W in Im-3m, -1.5% uniaxial strain along [111] by EAM (force field) => elastic strain energy 5.189 meV atom⁻¹, longitudinal stress in uniaxial tension (+) or compression (−) -8.599 GPa
MoMnNi2 in I4/mmm, tetragonal by MACE-MPA-0 (machine-learned potential) => bulk modulus B 183 GPa
Na2MgIBr3 in Immm, at 1.5 GPa by HSE06 => threshold energy for strong absorption (10 per micrometer) 5.645 eV, reflectance at 589 nm 7.831 %, real refractive index (589 nm) 1.777, extinction coefficient k at 589 nm 0.000, real refractive index (193 nm) 2.318, extinction coefficient k at 193 nm 0.352
Co4Pt5Zn in P4/mmm, tetragonal by LDA => magnetization M 0.85 μB/atom
Ag2Al2S3Te in C2, monoclinic by r2SCAN => formation energy -0.77 eV atom⁻¹
Ta2VSiC4 in P3m1, on the lattice of Ta2NbSiC4 by r2SCAN => electronic density of states near the Fermi level (within about 0.2 eV) 0.540 states/eV per atom
In3Ga2As5 in I-4m2 by HSE06 => calculated energy gap 0.58 eV
Mg7Zn in P-6m2, hexagonal, +1% uniaxial strain parallel to [1-100] by rVV10 (remark: doubtful) => electronic density of states near the Fermi level (within about 0.2 eV) 0.338 states/eV per atom
LiLuTe2 in R-3m, rhombohedral by PBEsol => static dielectric constant κ 20.0
In4Ga2Te3Se3 in P3m1 by rev-vdW-DF2 (remark: doubtful: the gap is so narrow that the bands may be crossed or inverted) => calculated E_g (direct) 0.043 eV
C2H6Hg2O6Se2 in C2/c, monoclinic, at 6 GPa by rVV10 => cell volume per atom 11.0 A^3/atom
BaScAlO4 in Imma, orthorhombic by RPA@r²SCAN => formation energy -3.18 eV atom⁻¹
KNbSe2 in P6_3/mmc, hexagonal by PBEsol => bulk modulus B 64 GPa
C12H8O4S4 in C222_1, orthorhombic, (001) in-plane biaxial strain of -2.4% by r²SCAN+D3(BJ)-ATM => elastic strain energy 3.086 meV atom⁻¹, average in-plane stress (σ_xx + σ_yy)/2 (tensile > 0) -2.147 GPa
MnCo4Pt in P2/m, monoclinic, +1.5% uniaxial strain parallel to [100] by r2SCAN => electronic density of states near the Fermi level (within about 0.2 eV) 0.650 states/eV per atom, spin polarization around the Fermi energy -51.59 %, maximum site-projected spin moment 3.546 Bohr magnetons
AlBiSe in P2_1/m, monoclinic by r²SCAN+D3(BJ) => cell volume per atom 29.8 A^3/atom
Ni4Au5 in I4/mmm, tetragonal by r2SCAN (remark: doubtful) => spin polarization around the Fermi energy -63.43 %
Mo2Re2S3Te5 in P3m1, trigonal, at 0.5 GPa by rVV10 => magnetization M 0.02 μB/atom
In2NP in P3m1 by r2SCAN => cell volume per atom 20.3 A^3/atom
LaHfSbO6 in P312, trigonal, (11-20) in-plane biaxial strain of -0.5% by PBEsol0 => calculated energy gap 5.82 eV
MnIrNiAl in Pmmm, orthorhombic by PBEsol+DMFT => maximum long-time d-shell magnetic moment in the paramagnetic phase 3.597 Bohr magnetons, largest instantaneous d-shell magnetic moment 3.747 Bohr magnetons
YSc2Al3N6 in Cm, monoclinic by r2SCAN => calculated E_g (direct) 1.691 eV
TaTi2Se6 in C2/m by r²SCAN+D3(BJ) => cell volume per atom 22.5 A^3/atom
wurtzite cadmium(II) selenide in P6_3mc, hexagonal, +1.2% uniaxial strain parallel to [1-100] by PBEsol => effective mass of electrons 0.05 mₑ [measured: unstrained CdSe (wurtzite, P63mc): electron mass 0.13 m_e (300 K)]
FeIn2 in Fddd, orthorhombic by PBEsol+DMFT (remark: not the ground state) => maximum long-time d-shell magnetic moment in the paramagnetic phase 1.341 Bohr magnetons, largest instantaneous d-shell magnetic moment 2.156 Bohr magnetons
Pb4GeSe2Te3 in I4mm, tetragonal by r2SCAN => formation energy -0.44 eV atom⁻¹
Co2PtCu in Pmmm, orthorhombic by PET-OMat-S (machine-learned potential) (remark: without LO-TO splitting) => highest phonon wavenumber at q = 0 (without LO–TO splitting) 245 1/cm
C18H12P4 in P-1, triclinic by rev-vdW-DF2 => calculated energy gap 0.97 eV
Lu2Mo2C3 in C2/m, monoclinic by r2SCAN => d_min(Lu–first shell) 2.347 Å, largest Lu–ligand distance in the first coordination shell 2.525 Å
Co2Pt2Ni in Imm2, orthorhombic by PBEsol+DMFT => maximum long-time d-shell magnetic moment in the paramagnetic phase 1.207 Bohr magnetons, largest instantaneous d-shell magnetic moment 1.761 Bohr magnetons, quasiparticle mass enhancement factor m*/m_b 2.613
Zr3TiO in Pm-3m, cubic by MACE-MPA-0 (machine-learned potential) => bulk modulus B 124 GPa
Co2PtNi in Amm2, orthorhombic, (100) in-plane biaxial strain of -4.5% by LDA => magnetization M 1.09 μB/atom